formula, symmetry, case, functional, remark, result
Mo3In, P4/mmm, on the lattice of Ta3In, optB88-vdW, -, electronic density of states near the Fermi level (within about 0.2 eV) 0.752 states/eV per atom; mean Fermi velocity ⟨vF⟩ 3.122 10⁵ m/s
Ga3NiY3Si2, "P-62m, hexagonal", -, PBEsol, -, E_f -0.76 eV/atom
Zn4Cd2MgO7, "R3m, rhombohedral", -, HSE06, -, computed Eg^dir 1.689 eV
InIrY2, "P4/mmm, tetragonal", -, BEEF-vdW, -, average volume per atom 23.9 Å^3/atom
Na2HgSiS4, I-42m, -, MACE-MPA-0 (machine-learned potential), -, bulk modulus K 36 GPa
Zn2Zr3Hf, "P4mm, tetragonal", keeping the HfZr3Cu2 lattice, LDA, -, computed energy band gap 0.00 eV
In2CuPSe2, "I-4m2, tetragonal", at 8 GPa, GW (G0W0@HSE06), -, computed Eg^dir 0.888 eV
MnV3Ti2, "R-3m, rhombohedral", -, r2SCAN, without LO-TO splitting, highest-frequency Γ mode without LO–TO splitting 374 cm^-1